| crystal | symmetry | method | cell volume per atom [Å³ per atom] |
|---|---|---|---|
| triclinic ordered Si2.25Ge0.75N4 | P1 | GFN1-xTB (tight binding) | 11.8 |